When Mo(CH3NCH2)(N(CH3)2) adsorbed on Si-terminated hexagonal MoSi2(10-11) is calculated with RPBE//rev-vdW-DF2 (remark: the same calculation in rev-vdW-DF2 missed its lab check), the formation energy relative to Mo(s), CH4(g), NH3(g) and H2(g) is 4.81 eV. When an O atom (bonded to 2 In and 1 Ga; 3.17 Å from the defect) at an O vacancy (charge 0; the missing O was bonded to 1 In, 1 Ga and 2 Zn; nearest metals Zn at 1.8 Å, Ga at 2.1 Å, In at 2.5 Å, Zn at 2.6 Å and Zn at 2.9 Å) in amorphous multicomponent oxide with In, Ga and Zn cations in a mole ratio of 1:1:2 is calculated with LAK on r2SCAN geometries (remark: such values missed their lab check; a learned potential made the glass), the nuclear quadrupole coupling constant C_Q of ¹⁷O is 3.32 MHz. When the complex formed by substitutional O on the C site and substitutional O on the C site in 4H-SiC (space group #186) (global-minimum configuration found for each charge state) is calculated with DFT-HSE06 (remark: not checked against measurements), the lowest principal elastic dipole moment at charge 0 (positive sign: defect expands the lattice) is -7.1 eV, the intermediate principal elastic dipole component, charge 0 (sign convention: positive = expansive) is 4.6 eV and the P_1 in the 0 charge state (elastic dipole principal values ordered P_1 ≥ P_2 ≥ P_3, positive for dilatation of the crystal) is 15.3 eV. When O at an interstitial site in amorphous Ga-Zn oxide (Ga:Zn = 1:1 at. ratio) (at a site where it rests at charge 0 as a peroxide ion, with O bonded to Ga at 1.98 Å, Zn at 2.15 Å, and O bonded to Ga at 1.92 Å, Zn at 1.98 Å, Zn at 2.15 Å, Fermi level at the conduction band minimum, against ½O2) is calculated with DFT-HSE06 (remark: a learned potential made the glass; not checked against measurements, and a related check on crystals missed; a single hole may be bound too weakly; one site in one model), the defect formation energy E^f[X^q] for q = -1 is 0.30 eV. We ran DFT-r2SCAN on Si diffusing by the vacancy mechanism in TiN (space group #225) (replacing titanium, with a titanium-site vacancy as its partner) and found that its Bader charge on Si at the saddle point is 2.57 e, its magnetic moment of Si at the transition state is 0.0 Bohr magnetons, its saddle-point relaxation volume is 3.1 Å³ and its shortest Si-N interatomic distance at the saddle point is 1.76 angstrom. When the etch step (*Si)2Si(OH)2 + HF(g) → (*Si)SiF(OH)2 + *SiH (HF breaking the Si-Si back bond; once the site has reacted with 1 H2O) on Si(100)-(2×1), with one H on each dimer atom (1.18 nm² cell) is calculated with transition-state theory on HSE06-D3(BJ)//r2SCAN+rVV10 (remark: r2SCAN+rVV10 missed its lab check on barriers), the log10 of the gas-surface reaction rate per open site in s⁻¹ at 1 Torr and 25 °C, gas phase as the initial state is -17.6, the log10 of the gas-surface reaction rate per open site in s⁻¹ at 1 Torr and 250 °C, gas phase as the initial state is -9.0, the log10 of the gas-surface reaction rate per open site in s⁻¹ at 1 Torr and 600 °C, gas phase as the initial state is -4.3, the log10(k/s⁻¹) from the adsorbed state at 25 °C is -13.4, the log10(k/s⁻¹) from the adsorbed state at 250 °C is -2.3 and the log10(k/s⁻¹) from the adsorbed state at 600 °C is 3.6. We ran DFT-r2SCAN on Sc-doped wurtzite AlN with Sc on 33.3% of cation sites ((0001) film with ε_xx = ε_yy = +3% in the film plane, one Al32Sc16N48 SQS supercell, all dipoles reversed together via the layered hexagonal structure) (remark: the same calculation in r2SCAN+rVV10 missed its lab check; real films switch at far lower fields) and found that its E_c (intrinsic, max. path slope, forward) is 10.4 MV/cm and its intrinsic coercive field from max. dE/dP along the path, backward switching is 10.3 MV/cm. We ran RPBE on interfacial Zn in the Ru(0001)/N-TiN(111) coincidence interface (N-terminated TiN) (area per solute 1.01 nm², supercell with 16:13 surface cells, rotation angle 13.9°, in-plane strains in TiN of 0.3% and 0.3%) (remark: not checked against measurements; an idealized interface, with no sites tried inside the TiN) and found that its lowest segregation energy, referenced to a substitutional site in bulk Ru (negative values favour segregation) is -0.84 eV. We ran rev-vdW-DF2 on CH3C(CH)OH* → CH3C(CH)O* + H* on Mo(110) and found that its d(O–H) at the transition state for the bond being cleaved is 1.29 angstrom, its modulus of the imaginary harmonic frequency of the transition structure on a rigid slab is 1389 cm^-1, its net adsorbate charge at the transition state from Bader analysis is -1.15 e and its ZPE correction to the forward barrier is -0.19 eV. When PbAu5K3 (space group #74) (r2SCAN-optimized geometry with lattice parameters a < c < b) is calculated with DFT-PBEsol, the product of bulk resistivity and electron mean free path for current along a, with constant mean free path is 26.4 ×10⁻¹⁶ Ω m², the ρλ along the b axis at constant λ is 77.2 ×10⁻¹⁶ Ω m², the resistivity–mean free path product for transport along c, constant-λ approximation is 59.2 ×10⁻¹⁶ Ω m² and the resistivity-mean free path product ρλ in the constant-λ approximation (from the orientationally averaged conductivity) is 44.3 ×10⁻¹⁶ Ω m². When the etch step HCl(g) → Cl (on 1 Zr) + H (on 1 O) (HCl splitting its H-Cl bond, starting over Zr and O) on hydroxylated monoclinic ZrO2(-111), with 4.5 bridging OH per nm² (periodic slab with a lateral area of 1.33 nm²) is calculated with r2SCAN+rVV10, the vacuum-aligned HOMO level of the starting slab is -6.52 eV, the lowest unoccupied level of the slab relative to the vacuum level before reaction is -2.10 eV and the dipole change Δμ per cell along the outward surface normal (adsorbed-product state minus starting surface) is -0.35 e Å. When an MFM capacitor of tetragonal (P4mm) KNbO3 (001) with its Rh-terminated RhAl(001) top and bottom electrodes shorted (ferroelectric thickness 17 cation layers, NbO2 terminal planes, CsCl-structure RhAl contacts strained to match the film, ideally abrupt interfaces, one domain) is calculated with r2SCAN+rVV10 (remark: not checked against measurements), the mean out-of-plane polar shift between the cation and anion sublattices in the bulk is 0.14 angstrom. When the complex formed by a substitutional N dopant and a substitutional Sn dopant in Ge-I (at the measured lattice, charge -1, atom: Sn with 1 N at 2.14 Å and 3 Ge at 2.66 Å, part of the defect) is calculated with HSE06 ΔSCF on r2SCAN geometries (remark: such values missed their lab check, which had only other elements; one k-point can split like atoms by about 0.3 eV), the Sn 3d core-level binding energy shift relative to substitutional Sn on the Ge site in charge state 0 is 0.18 eV. When the gas-phase dissociation Al(nPr)Cl2 → AlCl2 + nPr is calculated with r2SCAN-D4//ωB97X-D3(BJ) (remark: not checked against measurements), the dissociation energy at 0 K is 3.07 eV. When the flat-layered hexagonal phase of ZnO, with out-of-plane buckling not allowed (epitaxially strained to the (0001) plane of the wurtzite phase at -2% biaxial strain) is calculated with DFT (LDA) (remark: not checked against measurements), the unit-cell dimension a is 3.124 angstrom and the c-axis lattice parameter is 4.974 angstrom. When an O vacancy with added 2 F near the interface of orthorhombic Hf0.5Zr0.5O2(100) on amorphous SiO2 (offset 0.3 Å from interface no. 1 toward the interior of the orthorhombic Hf0.5Zr0.5O2) is calculated with DFT-HSE06 (remark: one site in one model; the defect moves or rebonds away from this site; this method missed its lab check), the ε(+2/+1) − E_VBM (orthorhombic Hf0.5Zr0.5O2) is 1.07 eV.